Calculated properties

[PET-OMat-S (machine-learned potential)] Ga2ZnN (space group Cmcm): enthalpy of formation = 0.16 eV atom⁻¹